{"formula": "RuRh8", "sg": "I4/mmm", "xc": "GGA-PBEsol", "formation energy per atom [eV per atom]": 0.00}
{"formula": "calcium selenate", "sg": "Cmce", "xc": "optB88-vdW", "remark": "doubtful: it includes the strain energy of another functional's geometry", "formation energy per atom [eV per atom]": -1.63, "measured": "CaSeO4 (phase not stated): formation enthalpy = -1.9171 eV/atom (298 K)"}
{"formula": "Mn5Co2", "sg": "C2/c", "xc": "GGA-PBEsol", "formation energy per atom [eV per atom]": -0.07}
{"formula": "Zr2NiZn3", "sg": "P63/mmc", "xc": "HSE06", "remark": "doubtful: it includes the strain energy of another functional's geometry", "formation energy per atom [eV per atom]": -0.28}